First-principles data

* C₅₂Si₂₅H₂₃ glass (2.574 g/cm3): r2SCAN+rVV10 (remark: a learned potential made the glass; this method failed its lab check; its conductivities tend to be low) Allen-Feldman thermal conductivity at 100 K 0.430 W/m-K, Allen-Feldman thermal conductivity at 150 K 0.679 W/m-K, Allen-Feldman thermal conductivity at 200 K 0.861 W/m-K, Allen-Feldman thermal conductivity at 250 K 0.991 W/m-K, Allen-Feldman thermal conductivity at 400 K 1.20 W/m-K, Allen-Feldman thermal conductivity at 500 K 1.27 W/m-K
* B₅₈H₃₃Si₉ glass (1.526 g/cm3): r2SCAN+rVV10 (remark: a learned potential made the glass; this method failed its lab check; its conductivities tend to be low) Allen-Feldman thermal conductivity at 600 K 0.492 W/m-K
* 66.7SiO₂–18.2La₂O₃–12.1TiO₂–3B₂O₃ glass (mol%): r2SCAN+rVV10 (remark: a learned potential made the glass; this method failed its lab check; its conductivities tend to be low) Allen-Feldman thermal conductivity at 600 K 0.772 W/m-K
* amorphous Al56Hf34Ti10 oxide: r2SCAN+rVV10 (remark: a learned potential made the glass; this method failed its lab check; its conductivities tend to be low) Allen-Feldman thermal conductivity at 100 K 0.391 W/m-K, Allen-Feldman thermal conductivity at 150 K 0.602 W/m-K, Allen-Feldman thermal conductivity at 200 K 0.773 W/m-K, Allen-Feldman thermal conductivity at 250 K 0.902 W/m-K, Allen-Feldman thermal conductivity at 400 K 1.12 W/m-K, Allen-Feldman thermal conductivity at 500 K 1.19 W/m-K